Computed values

Crystal & Symmetry & System & lab value & Method & Remark & Result \\
\hline
trigonal Au$_2$Ge$_2$YZr & P3m1 & - & - & r2SCAN meta-GGA & doubtful: it relaxed to a cell whose proportions differ from the given one's by over 8% & formation energy from the elements -0.71 eV/atom \\
tetragonal CdMgTe$_2$ & I$\bar{4}$2d & - & - & DFT (PBEsol) & - & elastic constant C$_{33}$ 49.24 GPa; elastic constant C$_{44}$ 17.71 GPa; ν$_H$ 0.352; v$_L$ (polycrystal) 3.394 km s⁻¹; transverse elastic wave velocity in the polycrystal 1.621 km s⁻¹; θ$_D$^el 167.8 K \\
AuSb & P21/m & - & - & HSE06 hybrid DFT & - & density of states N(E) averaged over approximately E$_F$ ± 0.2 eV 0.358 states/eV per atom; Fermi-surface average of v$_F$ 12.06 10⁵ m/s \\
SrSiAs2 & I-42d & - & - & r2SCAN meta-GGA & - & V/N 25.5 Å^3/atom \\
rhombohedral AlBaCaCu & R3m & - & - & r2SCAN meta-GGA & - & resistivity ρ at 300 K 68.2 μΩ-cm \\
trigonal S$_7$SeSn$_3$Zr & P3m1 & +2.25% shear strain between [11-20] and [1-100] & - & r2SCAN+D3(BJ) & - & computed band-gap energy 0.89 eV \\
tetragonal AgInNi$_2$ & P4/mmm & - & - & r2SCAN meta-GGA & - & ρ$_{calc}$ 9.874 g/cm³; average nearest-neighbor distance ⟨d$_{NN}$⟩ 2.676 angstrom; lattice parameter a 4.028 angstrom; lattice parameter c 3.525 angstrom; Ag-site bond length averaged over the 12 nearest neighbours 2.734 angstrom \\
orthorhombic Ni$_3$PdSi$_4$ & Amm2 & - & - & vdW-DF-cx & - & density of states N(E) averaged over approximately E$_F$ ± 0.2 eV 0.277 states/eV per atom \\
orthorhombic MgSb$_2$Sn$_2$ & Cmc2$_1$ & - & - & optB88-vdW & - & density of states N(E) averaged over approximately E$_F$ ± 0.2 eV 0.190 states/eV per atom \\
L12 CrPd$_3$ & - & -1.5% uniaxial strain along [001] & - & MS0 & - & net magnetization 0.00 μB/atom \\
trigonal In$_2$MgO$_6$Sn & P$\bar{3}$m1 & - & - & SOGGA11 & doubtful & hole effective mass (harmonic mean over directions) 0.939 m₀ \\
tetragonal Co$_6$HfSc$_4$Zr & I4/mmm & - & - & vdW-DF2 & doubtful: it includes the strain energy of another functional's geometry & formation energy from the elements -0.47 eV/atom \\
monoclinic BiLaLi$_2$Te$_4$ & P2/m & - & - & TPSSh & - & computed lowest direct bandgap 1.942 eV \\
hexagonal CuMgZn$_2$ & P6$_3$/mmc & - & - & PET-MAD-S 1.6 (machine-learned potential) & - & formation energy from the elements -0.09 eV/atom \\
trigonal NbPtS$_3$Se & P3m1 & - & - & rVV10 & - & density of states N(E) averaged over approximately E$_F$ ± 0.2 eV 0.759 states/eV per atom \\
tetragonal BaGaZn$_3$ & I4mm & - & - & AM05 & - & formation energy from the elements -0.23 eV/atom \\
hexagonal BGaTi & P$\bar{6}$m2 & - & - & AM05 & - & density of states N(E) averaged over approximately E$_F$ ± 0.4 eV 0.228 states/eV per atom \\
rhombohedral Hg$_5$S$_4$Te & R3m & - & - & Stillinger-Weber (force field) & - & elastic constant C$_{44}$ 19.08 GPa; ν$_H$ 0.353; v$_L$ (polycrystal) 3.356 km s⁻¹; transverse elastic wave velocity in the polycrystal 1.599 km s⁻¹; θ$_D$^el 179.5 K \\
tetragonal AlHO$_3$Sr$_2$ & I4mm & - & - & r2SCAN meta-GGA & - & lowest zone-center optical phonon frequency (negative if imaginary) 132.3 1/cm; average ε$_∞$ 3.535; zero-frequency electronic refractive index (directional average) 1.880; optical birefringence (extraordinary minus ordinary) 0.022 \\
orthorhombic CoSn$_2$Y & Cmcm & - & - & DFT (PBEsol) & - & incompressibility 98 GPa \\
orthorhombic GaLiSSe & I2$_1$2$_1$2$_1$ & - & - & SevenNet-l3i5+D3(BJ) (machine-learned potential) & - & Voigt–Reuss–Hill shear modulus 18.01 GPa; Hill Young's modulus E$_H$ 47.43 GPa; highest Γ-point phonon frequency of the simulation cell 401.1 1/cm; energy of mixing ΔE$_{mix}$ (reference states: LiGaS$_2$ and LiGaSe$_2$, both in space group I$\bar{4}$2d) 3.351 meV/atom; ν$_H$ 0.317; v$_L$ (polycrystal) 4.248 km s⁻¹ \\
AgAcPH & P4/nmm & - & - & DFT (PBEsol) & - & incompressibility 77 GPa \\
cubic Co$_2$ScSn & Fm$\bar{3}$m & at 20 GPa & Co2ScSn (Fm-3m) at ambient pressure: saturation moment per atom 0.255 μB (at 4.2 or 5 K) & DFT (PBEsol) & - & net magnetization 0.25 μB/atom \\
orthorhombic Al$_3$InP$_2$Sb$_2$ & Cmm2 & - & - & PET-MAD-S 1.6 (machine-learned potential) & - & formation energy from the elements -0.37 eV/atom \\